Simulation summary

- rhombohedral LaScSb2O6 (R3m): r2SCAN+rVV10 harmonic mean of the directional hole effective masses 2.579 m0
- YNbO4 (I-4m2): DFT-r2SCAN harmonic mean of the directional hole effective masses 2.789 m0